First-principles data

| crystal | symmetry | system | theory | remark | result |
|---|---|---|---|---|---|
| surface reaction Rh(CH2CHCH2)3(ads) + O(ads) → Rh(CH2CHCH2)2(CH2CHCH)(ads) + OH(ads) on Rh(111) | - | - | RPBE//rev-vdW-DF2 | a lower path, on which other bonds change too, may exist | activation energy Ea (reference: reactants adsorbed separately) 0.97 eV |
| Sc-doped antipolar orthorhombic Pbca Hf0.5Zr0.5O2 with 6.25% Sc on the cation sites and 1.56% charge-compensating O vacancies on the O sites | - | in-plane cell vectors of the polar phase's (111) plane scaled by +3% biaxial strain, own orientation of lowest energy, one special quasi-random Hf15Zr15Sc2O63 cell | r²SCAN+rVV10 | not checked against measurements | theoretical Eg (counting any defect levels) 4.12 eV |
| reactant complex of the gas-phase oxidative addition Ru(chd)(CO)2 + HCl → RuH(chd)Cl(CO)2 | - | singlet; chd: 1,3-cyclohexadiene | ωB97X-D3(BJ) | - | scissile Cl–H bond distance 1.28 angstrom; Mayer bond order of the Cl–H bond broken in the reaction 0.95; Ru-Cl internuclear distance for the bond formed in going from reactants to products 2.56 angstrom; ruthenium-chlorine bond order from Mayer analysis for the bond that the reaction forms 0.34; Ru-H internuclear distance for the bond formed in going from reactants to products 3.15 angstrom; ruthenium-hydrogen bond order from Mayer analysis for the bond that the reaction forms 0.00 |
| (Y, Ta) co-doped monoclinic Hf0.5Zr0.5O2 (P21/c) with 6.25% Y and 6.25% Ta on the cation sites | - | unstressed, disorder represented by a single Hf14Zr14Y2Ta2O64 quasirandom cell | DFT-r2SCAN | not checked against measurements | relative energy with respect to the ferroelectric Pca2_1 phase -49.0 meV per formula unit |
| clean TiN(100) surface | - | reaction C4H9S* + H2 → BuSH + H* at a full inhibitor layer of butanethiol (bound by BuSH → C4H9S* + ½ H2; 5.6 per nm²), 1.78 nm² supercell, gas pressure 10 Pa | transition-state theory on rev-vdW-DF2//r²SCAN+rVV10 | r2SCAN+rVV10 missed its lab check on layers' densities and losses; with estimated vibrations | Arrhenius activation energy for product desorption into the gas phase at 250 °C 0.64 eV; log10 of the first-order rate constant for desorption of the gaseous product in s⁻¹ at 250 °C 12.8 |
| atomic Cl adsorbed on α-cristobalite SiO2(101) with 4.9 OCH3 per nm² | - | coverage 0.61 per nm² | r²SCAN+rVV10 | at best metastable, as a reacted form is lower in r2SCAN+rVV10 | deformation energy of the surface 0.66 eV; E_int between the deformed adsorbate and surface -1.36 eV; ΔEc,nl on adsorption (nonlocal dispersion term) -0.11 eV; change in zero-point energy upon adsorption 0.02 eV; ω_max of the adsorbate (harmonic) 235 cm⁻¹ |
| bixbyite indium(III) oxide | - | carbon incorporated on the oxygen sublattice adjacent to nitrogen incorporated on the oxygen sublattice, lowest-energy configuration for each charge state | DFT-HSE06 | not checked against measurements | variation in defect formation energy with Fermi level at the top of the valence band, charge state +3, isotropic volume change of -1.5% 206 meV; variation in defect formation energy with Fermi level at the top of the valence band, charge state +3, isotropic volume change of +1.5% -216 meV; strain-induced change in formation energy of the defect in charge state +3 with the Fermi level at the valence band maximum, most favourable orientation, (001) biaxial strain of -2% 343 meV; strain-induced change in formation energy of the defect in charge state +3 with the Fermi level at the valence band maximum, most favourable orientation, (001) biaxial strain of +2% -253 meV; formation energy at -1% strain under [110] uniaxial stress relative to the unstrained crystal, charge state +3, energetically most favourable orientation, Fermi level at the valence band maximum 39 meV; formation energy at +1% strain under [110] uniaxial stress relative to the unstrained crystal, charge state +3, energetically most favourable orientation, Fermi level at the valence band maximum -68 meV |
| cubic O4Pd3Sr | Pm-3n | r2SCAN lattice parameters and atomic positions | LAK + Boltzmann transport with a constant mean free path | the same calculation in r2SCAN missed its lab check; it has a gap, or nearly one, in some functional, so may be no metal | ordinary RH at 295 K (low-field limit, negative if electron-like) 23.1 ×10⁻¹⁰ m³/C |
| 3C-silicon carbide | - | zinc incorporated on the carbon sublattice | DD-RSH-CAM | - | nearest-neighbour Zn–Si distance, charge state 0 2.17 angstrom; off-center displacement of Zn (charge state 0) 0.06 angstrom; nearest-neighbour Zn–Si distance, charge state -1 2.14 angstrom; off-center displacement of Zn (charge state -1) 0.04 angstrom |
| 3-atom Cu cluster on Ru(0001), with a full layer of H in fcc hollows | - | lowest-energy isomer identified, without surface reaction | r²SCAN+rVV10 | this method missed its lab check | average adatom–adatom binding energy per atom of the cluster, isolated-adatom reference (positive = attractive) 0.44 eV; ΔE per atom relative to bulk metal 0.89 eV; binding energy per atom relative to free atoms (positive = bound) 3.25 eV |
| amorphous In-Zn oxide (In:Zn = 1:3) | - | O atom (bonded to 2 In and 2 Zn at 1.93 to 2.31 Å), defect-free, quenched sample 4 | r²SCAN with semicore states | such values missed their lab check; a learned potential made the glass | oxygen-17 quadrupolar coupling C_Q 2.07 MHz |
| Ca/Sn co-substituted wurtzite AlN with cation-site fractions of 4.17% Ca and 4.17% Sn | - | unstressed, disorder represented by a single Al44Ca2Sn2N48 quasirandom cell | r²SCAN+rVV10 | this method missed its lab check | εxx^∞ (x ⊥ c) 4.37; high-frequency dielectric constant parallel to the c axis 4.56 |
| chlorine substituting for oxygen in amorphous indium gallium zinc oxide (In:Ga:Zn = 1:3:2) | - | where the host O had bonds of 1.82 Å to Ga and 1.99, 2.00 and 2.02 Å to Zn, Fermi level at the bottom of the conduction band, with respect to 1/2 Cl2 and 1/2 O2 | DFT-HSE06 | a learned potential made the glass; not checked against measurements; one site in one model | formation energy in charge state +1 2.55 eV |
| CH2CO/Pt(111) adsorption system | - | - | detailed balance with unit sticking on rev-vdW-DF2 | this method missed its lab check on binding energies | log10 k_des (s⁻¹) at 200 °C -1.5; log10 k_des (s⁻¹) at 300 °C 1.7; log10 k_des (s⁻¹) at 400 °C 4.0 |
| cubic copper (Cu) | Fm-3m | N_i at the 1/2⟨110⟩ 60° dislocation, b = 1/2⟨110⟩, line direction ⟨110⟩, slip plane (111), defect spacing of 7.6 Å along the line | DFT-PBEsol | - | shortest interatomic distance to N in the bulk crystal 1.9 angstrom; Löwdin partial charge of N in bulk material -1.29 e |
| amorphous In-Ga-Zn-O (In:Ga:Zn = 2:2:1) | - | O atom (bonded to 1 In, 1 Ga and 2 Zn at 1.87 to 2.22 Å), defect-free, melt-quenched sample 7 | LAK on r²SCAN geometries | such values missed their lab check; a learned potential made the glass | oxygen-17 quadrupolar coupling C_Q 4.45 MHz |
| amorphous In-Ga-Zn-O (In:Ga:Zn = 4:1:1) | - | O atom (bonded to 3 In and 1 Ga at 1.86 to 2.59 Å), defect-free, melt-quenched sample 4 | HSE06 on r²SCAN geometries | such values missed their lab check; a learned potential made the glass | oxygen-17 quadrupolar coupling C_Q -3.39 MHz |
| substrate-free HfO2 film with a thickness of 4 cation layers, cut parallel to the (101) plane of the polar Pca21 crystal | - | polar axis: c, adsorbates: none | r²SCAN+rVV10 | not checked against measurements | mean cation q_Bader (cation layer 1 from the +P face) 2.57 e; mean cation q_Bader (cation layer 2 from the +P face) 2.64 e; mean cation q_Bader (cation layer 3 from the +P face) 2.64 e; mean cation q_Bader (cation layer 4 from the +P face) 2.58 e |
| gaseous BBr3(OMe2) | - | - | PBE0-D3(BJ) | - | dipole moment of the molecule, μ 6.06 D; HOMO level -7.35 eV; theoretical HOMO–LUMO gap 6.80 eV; ZPE 234.7 kJ/mol; S⦵(298 K) 425 J/(mol K); wavenumber of the strongest IR-active mode in the harmonic approximation 695 cm⁻¹ |
| vapor-phase elimination of atomic O from LuOCl to give LuCl | - | - | B2GP-PLYP-D3(BJ)//ωB97X-D3(BJ) | not checked against measurements | D_0 5.49 eV |
| Σ51 (117)[1-10] symmetric tilt grain boundary in rock-salt HfN | - | - | DFT-r2SCAN | not checked against measurements | Griffith work of fracture of the perfect crystal on the boundary planes 3.83 J/m^2 |
| SiO2 layer on Si(001) (model no. 2) | - | Si dangling bond (backed by three Si, a centre of the Pb family) near the interface, 1.2 Å into the Si from interface 2, total charge 0, reaction: Si-H + HF → Si-F + H2 | RPBE | one path at one site in one model; not checked against measurements | relative energy of the initial configuration (zero: neutral passivated defect alone + gaseous HF) 0.51 eV; energy of the activated complex (ref. charge-neutral passivated site alone and free HF) 1.96 eV; asymptotic reaction energy (separated reactants to separated products) -0.51 eV |
| single adatom of Cu on the W(110) substrate capped with one pseudomorphic Ta layer | - | - | transition-state theory on r²SCAN+rVV10 | not checked against measurements; the added element's arrangement is assumed | jump rate per path along the easiest diffusion direction at 25 °C 1.5e+07 s⁻¹; jump rate per path along the easiest diffusion direction at 100 °C 1.5e+08 s⁻¹; jump rate per path along the easiest diffusion direction at 250 °C 1.9e+09 s⁻¹; jump rate per path along the easiest diffusion direction at 400 °C 7.8e+09 s⁻¹ |
| elementary step SiI* + H* → HI* + Si* on TaSi2(10-12) with Si termination | - | - | harmonic transition-state theory on RPBE//rev-vdW-DF2 | the saddle is mainly another motion than the bond's breaking | 200 °C forward rate constant per site at unit coverages, log10(k/s⁻¹) -3.8; 300 °C forward rate constant per site at unit coverages, log10(k/s⁻¹) -0.6; 400 °C forward rate constant per site at unit coverages, log10(k/s⁻¹) 1.6; log10 of the backward rate constant in site⁻¹ s⁻¹ at 300 °C and unit coverages 9.0 |